CuMg2AlSe4 [Pmn21], (100) surface; r2SCAN+rVV10; surface energy 0.59 J/m2
(010) Pd4Si surface [Cmmm, orthorhombic]; r2SCAN; surface energy 1.37 J/m2
(001) La5Ta2O12 surface [C2/m, monoclinic]; r2SCAN (remark: may be polar); surface energy 0.93 J/m2
(10-17) O3-NaCrO2 surface [R-3m, rhombohedral]; r2SCAN+U; surface energy 1.24 J/m2
(10-11) SrMg2Bi2 surface [P-3m1, trigonal]; r2SCAN; surface energy 0.40 J/m2
Sc2TiO5 [Cmc21], (100) surface; r2SCAN; surface energy 0.99 J/m2
(012) Nb2As4O15 surface [P21, monoclinic]; r2SCAN (remark: may be polar); surface energy 0.60 J/m2
(021) ordered Pb4Mg0.25Zn0.75TiNb2O12 surface [Cm, monoclinic]; r2SCAN (remark: perhaps lowered by a distortion); surface energy 1.02 J/m2
La2Ni4SnSb3 [P-4m2], (111) surface, no spin; r2SCAN; surface energy 1.06 J/m2
(01-15) Zr4CN3 surface [R-3m, rhombohedral]; r2SCAN+rVV10; surface energy 2.24 J/m2
(40-1) CaAu3Sn2 surface [C2/m, monoclinic]; r2SCAN (remark: perhaps lowered by a distortion); surface energy 0.62 J/m2
(10-11) Mg6GaSn2 surface [P-62m, hexagonal]; r2SCAN; surface energy 0.71 J/m2
CaB4S7 [Pmn21], (100) surface; r2SCAN; surface energy 0.54 J/m2
Ba2ZnTeO6 [Fm-3m], (111) surface; PBEsol; surface energy 0.89 J/m2
(20-21) HfReSi surface [P-62m, hexagonal]; r2SCAN; surface energy 2.88 J/m2
(10-10) YPt5 surface [P6/mmm, hexagonal]; r2SCAN; surface energy 1.57 J/m2